{"formula": "clean CoSi2(111) surface with Si–Co–Si trilayer termination", "case": "C atom (bonded to 3 H and N; one of 6 alike) of intact adsorbed HfCp(NMe2)3, surface concentration Γ = 0.91 nm⁻²", "xc": "r²SCAN on r²SCAN+rVV10 geometries", "net Bader charge of the carbon atom in the ground state [e]": 0.27, "C Bader charge (core-hole state, incl. hole charge) [e]": -0.83, "Bader electron gain ΔN of the adsorbate in response to core ionization (overestimates the transferred charge)": 0.55, "initial-state C 1s CLS range over like atoms (max − min) [eV]": 0.11}
{"formula": "bare TiN (100) substrate", "case": "C atom (in C6H18N3Sn; bonded to 3 H and N; one of 6 alike) of reacted Sn(NMe2)4 (split into C6H18N3Sn (on Ti) and C2H6N (on Ti)), surface concentration Γ = 0.86 nm⁻²", "xc": "r²SCAN on r²SCAN+rVV10 geometries", "remark": "other products may be lower", "net Bader charge of the carbon atom in the ground state [e]": 0.29, "initial-state C 1s CLS range over like atoms (max − min) [eV]": 0.41}
{"formula": "bare Mo(110)", "case": "C atom (in C5H15N2Si; bonded to 3 H and N; C-N 1.45 Å; one of 2 alike) of reacted SiMe2(NMe2)2 (split into C5H15N2Si (on Mo) and CH3 (on Mo)), coverage 0.89 per nm²", "xc": "r²SCAN on r²SCAN+rVV10 geometries", "remark": "other products may be lower", "net Bader charge of the carbon atom in the ground state [e]": 0.34, "C Bader charge (core-hole state, incl. hole charge) [e]": -0.76, "Bader electron gain ΔN of the adsorbate in response to core ionization (overestimates the transferred charge)": 0.51, "initial-state C 1s CLS range over like atoms (max − min) [eV]": 0.30}
{"formula": "bare W(110)", "case": "C atom (in CH3Al; bonded to 3 H and Al) of reacted AlMe3 (split into CH3Al (on W) and 2 × CH3 (on W)), coverage 0.88 per nm²", "xc": "r²SCAN on r²SCAN+rVV10 geometries", "remark": "other products may be lower", "net Bader charge of the carbon atom in the ground state [e]": -0.71, "C Bader charge (core-hole state, incl. hole charge) [e]": -1.37, "Bader electron gain ΔN of the adsorbate in response to core ionization (overestimates the transferred charge)": 0.92}
{"formula": "ruthenium (0001) bearing a complete H adlayer in the fcc positions", "case": "C atom (in C11H24N3Zr, which has no bond to the surface; bonded to 3 H and N; C-N 1.45 Å; one of 5 alike) of reacted ZrCp(NMe2)3 (turned into C11H24N3Zr (with H from the slab, with no bond to the surface)), surface concentration Γ = 0.99 nm⁻²", "xc": "r²SCAN on r²SCAN+rVV10 geometries", "remark": "other products may be lower", "net Bader charge of the carbon atom in the ground state [e]": 0.32, "initial-state C 1s CLS range over like atoms (max − min) [eV]": 0.27}
{"formula": "(2×1)-reconstructed Si0.5Ge0.5(100) with each dimer atom capped by a single H", "case": "C atom (in C3H7O2; bonded to 2 H and 2 C) of reacted EtCOOH (turned into C3H7O2 (with H from the slab, on Si)), surface concentration Γ = 0.82 nm⁻²", "xc": "r²SCAN on r²SCAN+rVV10 geometries", "remark": "one random arrangement of the alloy; other products may be lower", "net Bader charge of the carbon atom in the ground state [e]": 0.09, "C Bader charge (core-hole state, incl. hole charge) [e]": -1.07, "Bader electron gain ΔN of the adsorbate in response to core ionization (overestimates the transferred charge)": 0.12}
{"formula": "dried a-SiO2 with strained, exposed Si atoms and 1.4 free OH groups per nm²", "case": "C atom (bonded to 3 H and N; one of 2 alike) of intact adsorbed HNMe2, surface concentration Γ = 0.69 nm⁻²", "xc": "r²SCAN on r²SCAN+rVV10 geometries", "remark": "one small patch, and a learned potential made the glass; the surface is metastable, as it has a lower form", "net Bader charge of the carbon atom in the ground state [e]": 0.31, "C Bader charge (core-hole state, incl. hole charge) [e]": -0.77, "Bader electron gain ΔN of the adsorbate in response to core ionization (overestimates the transferred charge)": 0.10, "initial-state C 1s CLS range over like atoms (max − min) [eV]": 0.09}
{"formula": "bare cubic TaN(100), distorted", "case": "C atom (in C3H5O2; bonded to 2 H and 2 C) of reacted EtCOOH (split into C3H5O2 (on Ta) and H (on Ta)), coverage 0.65 per nm²", "xc": "r²SCAN on r²SCAN+rVV10 geometries", "remark": "the thin slab distorts; the surface is metastable, as it has a lower form; other products may be lower", "net Bader charge of the carbon atom in the ground state [e]": 0.01}
{"formula": "NH2/NH-terminated a-Si3N4 (4.3 NH2 nm⁻², 4.3 NH nm⁻²)", "case": "C atom (in CH3O3S; bonded to 3 H and S) of reacted MeSO3H (split into CH3O3S (on Si) and H (on N)), surface concentration Γ = 0.86 nm⁻²", "xc": "r²SCAN on r²SCAN+rVV10 geometries", "remark": "one small patch, and a learned potential made the glass; the surface is metastable, as it has a lower form; other products may be lower", "net Bader charge of the carbon atom in the ground state [e]": -0.17, "C Bader charge (core-hole state, incl. hole charge) [e]": -1.19, "Bader electron gain ΔN of the adsorbate in response to core ionization (overestimates the transferred charge)": 0.08}
{"formula": "clean Rh(111)", "case": "C atom (bonded to 3 H and C; one of 2 alike) of intact adsorbed iPrOH, surface concentration Γ = 1.01 nm⁻²", "xc": "r²SCAN on r²SCAN+rVV10 geometries", "net Bader charge of the carbon atom in the ground state [e]": 0.00, "C Bader charge (core-hole state, incl. hole charge) [e]": -1.11, "Bader electron gain ΔN of the adsorbate in response to core ionization (overestimates the transferred charge)": 0.32, "initial-state C 1s CLS range over like atoms (max − min) [eV]": 0.22}
{"formula": "bare (-111) surface of monoclinic HfO2", "case": "C atom (in C2H6N; bonded to 3 H and N; C-N 1.48 Å) of the adsorbed product of the step SiMe3(NMe2) → SiMe3* + NMe2*, surface concentration Γ = 0.76 nm⁻²", "xc": "r²SCAN on r²SCAN+rVV10 geometries", "remark": "the product may have lower forms", "net Bader charge of the carbon atom in the ground state [e]": 0.32, "C Bader charge (core-hole state, incl. hole charge) [e]": -0.79, "Bader electron gain ΔN of the adsorbate in response to core ionization (overestimates the transferred charge)": 0.19}
{"formula": "hydroxylated anatase TiO2(001) slab with 4.7 terminally bound OH per nm² of surface", "case": "C atom (in C5H16NSi, which has no bond to the surface; bonded to 3 H and N; one of 2 alike) of reacted SiMe3(NMe2) (turned into C5H16NSi (with H from the slab, with no bond to the surface)), surface concentration Γ = 0.78 nm⁻²", "xc": "r²SCAN on r²SCAN+rVV10 geometries", "remark": "the real surface's full reconstruction is left out; other products may be lower", "net Bader charge of the carbon atom in the ground state [e]": 0.27, "C Bader charge (core-hole state, incl. hole charge) [e]": -0.80, "Bader electron gain ΔN of the adsorbate in response to core ionization (overestimates the transferred charge)": 0.07}
{"formula": "clean (100) surface of germanium with p(2×2) ordering of buckled dimers", "case": "C atom (bonded to O and 2 C, and to Ge of the surface) of intact adsorbed acetylacetone (enol), surface concentration Γ = 0.78 nm⁻²", "xc": "r²SCAN on r²SCAN+rVV10 geometries", "net Bader charge of the carbon atom in the ground state [e]": 0.26, "C Bader charge (core-hole state, incl. hole charge) [e]": -0.67, "Bader electron gain ΔN of the adsorbate in response to core ionization (overestimates the transferred charge)": 0.59}
{"formula": "(2×2) phase of fcc-site O on Ir(111) at 1/4 ML coverage", "case": "C atom (bonded to 3 H and N; one of 8 alike) of intact adsorbed Sn(NMe2)4, surface concentration Γ = 0.98 nm⁻²", "xc": "r²SCAN on r²SCAN+rVV10 geometries", "remark": "partly dissociated, with a bond stretched by over 18%", "net Bader charge of the carbon atom in the ground state [e]": 0.30, "C Bader charge (core-hole state, incl. hole charge) [e]": -0.82, "Bader electron gain ΔN of the adsorbate in response to core ionization (overestimates the transferred charge)": 0.57, "initial-state C 1s CLS range over like atoms (max − min) [eV]": 0.23}
{"formula": "4H-carborundum", "case": "H interstitial defect paired with B substituting for C, 4H polytype, charge 0, on the C site with 4 Si at 1.89 Å, atom: C with 4 Si at 1.87 to 1.89 Å, 3.1 Å from the defect", "xc": "r2SCAN", "net Bader charge on C in the ground state [e]": -2.74, "defect-induced change in the Bader charge on carbon [e]": -0.01}
{"formula": "an extra C atom in amorphous TiSi", "case": "in one cell, at the most stable site, with nearby atoms Si 1.88, Ti 2.04, Ti 2.12, Ti 2.14, Ti 2.20, Ti 2.35 Å away", "xc": "r2SCAN", "remark": "a learned potential made the glass", "Bader charge QB of carbon [e]": -2.18, "approx. partial volume V_C [Å3]": 5.2, "Δr_max over all host atoms (found for Ti) [Å]": 0.27}